Simulation summary

According to PBEsol+DMFT at 600 K with a fixed double counting, Mn3Ge2Sb (space group Cmcm) (double counting: fixed, kelvin: 600) has a proportion of states on the magnetic ions at the poorer edge of the DMFT band gap, defined as 0 if the gap is absent or set by a broad band of 0.0 %.
According to PBEsol+DMFT at 600 K with U = 5.8 eV, CdCl2-type manganese(II) chloride (u: 5.8, double counting: following, kelvin: 600) has a proportion of states on the magnetic ions at the poorer edge of the DMFT band gap, defined as 0 if the gap is absent or set by a broad band of 49 %.
At the PBEsol+DMFT at 600 K with a fixed double counting level, CoNi5Pt (space group Cm, no. 8) (double counting: fixed, kelvin: 600) shows a proportion of states on the magnetic ions at the poorer edge of the DMFT band gap, defined as 0 if the gap is absent or set by a broad band of 0.0 %.
According to PBEsol+DMFT at 600 K with a fixed double counting, Ba2CoRuO6 (space group P-3m1, no. 164) (double counting: fixed, kelvin: 600) has a proportion of states on the magnetic ions at the poorer edge of the DMFT band gap, defined as 0 if the gap is absent or set by a broad band of 14 %.